formula, case, functional, remark, shortest distance from the molecule's O to the surface's Si [Å], z-position of the precursor Mo relative to the top heavy atom of the undisturbed layer [Å], net Bader charge of the adsorbed molecule [e]
amorphous SiO2 with 4.1 OH per nm², "Mo(CO)6 adsorbed on a full inhibitor layer of methanesulfonic acid (bound by MeSO3H + OH* → CH3SO3* + H2O; 3.4 per nm²), less one molecule per cell,, 1.45 nm² cell", r2SCAN+rVV10, one patch of a glass that a learned potential made; the slab has a lower form, 3.35, 0.3, -0.01